Computed values

Within rev-vdW-DF2, an ordered monolayer of the phosphonic acid C12H27O3P (R-PO(OH)2 → RPO3H* + ½ H2, R = dodecyl) on Ni(111) (clean surface) (remark: not checked against measurements; a small difference, which magnifies errors) is found to have a reaction energy per additional molecule as coverage goes from 3.21 to 3.85 nm⁻² (negative if favourable) of -2.1 eV and a reaction energy per additional molecule as coverage goes from 3.85 to 4.81 nm⁻² (negative if favourable) of -2.8 eV.
Within r2SCAN+rVV10 on rev-vdW-DF2 geometries, an ordered monolayer of the alkyne C10H18 (C-H* + R-C≡CH → C-CH=CHR*, R = octyl) on diamond(111) surface whose top C atoms each carry one H (remark: not checked against measurements; a small difference, which magnifies errors) is found to have a reaction energy per additional molecule as coverage goes from 3.65 to 4.56 nm⁻² (negative if favourable) of -2.0 eV and a reaction energy per additional molecule as coverage goes from 4.56 to 5.21 nm⁻² (negative if favourable) of -1.8 eV.